1. gas-phase reaction Hf(MeCp)2(CH3)2 + cyclo[OSiH2OSiH2] → Hf(OSiH2OSiH2(cyclo[C(CH3)CHCHCHCH]))(MeCp)(CH3)2, second reactant: a molecular model of a siloxane ring of two Si; surface modeled: silica: ωB97X-D3(BJ) Hirshfeld partial charge on Hf in the reaction product 0.68 e, partial charge on the reaction-site silicon of the product (Hirshfeld) 0.40 e